Computed values

## Ni3Cu(010) slab in #12, thickness t = 6.2 Å
DFT-PBEsol results
E_surf: 2.54 J m-2

## MgHg2Zn2Te5(100) slab in #119, thickness t = 6.7 Å
DFT-r2SCAN results
E_surf: 0.27 J m-2

## Sr2ZnPBi(100) slab in #36, thickness t = 8.8 Å
DFT-r2SCAN results
E_surf: 0.64 J m-2

## Sr2CdSb2(100) slab in #36, thickness t = 9.5 Å
DFT-PBEsol results
E_surf: 0.78 J m-2

## CdSnWO6(100) slab in #102, thickness t = 4.8 Å
DFT-HSE06 results
E_surf: 0.74 J m-2

## La2ZnSi in P21/m, (010) surface, 4.1 Å film
DFT-PBEsol results
E_surf: 1.01 J m-2

## Zr2InN(001) slab in #63, thickness t = 6.9 Å
DFT-PBEsol results
E_surf: 1.42 J m-2

## Ir3Zn2Ga in Cmmm, (010) surface, 19.1 Å film
DFT-PBEsol results
E_surf: 2.13 J m-2

## ScAg8Zn2(110) slab in #12, thickness t = 7.9 Å
DFT (LDA) results
remark: doubtful: it includes the strain energy of another functional's geometry
E_surf: 1.72 J m-2

## InAu3Sn3(0001) slab in #148, thickness t = 11.9 Å
DFT (LDA) results
remark: doubtful: it includes the strain energy of another functional's geometry
E_surf: 0.53 J m-2

## In2AlF6(010) slab in #12, thickness t = 3.6 Å
DFT-PBEsol results
E_surf: 0.25 J m-2

## Pt3Ag7 in Pmm2, (110) surface, 9.2 Å film
EAM (force field) results
E_surf: 1.26 J m-2

## Sc6ZnTe2(10-10) slab in #189, thickness t = 13.3 Å
PET-OMat-S (machine-learned potential) results
E_surf: 0.76 J m-2

## BaPdIn(010) slab in #12, thickness t = 4.7 Å
r2SCAN+SOC results
remark: doubtful: it includes the strain energy of another functional's geometry
E_surf: 0.78 J m-2

## ullmannite (nickel antimony sulfide), (001)-oriented surface, thickness t = 11.7 Å
DFT-r2SCAN results
E_surf: 0.51 J m-2

## CaPt4Ge2 in P42/mnm, (001) surface, 3.9 Å film
DFT-PBEsol results
E_surf: 1.41 J m-2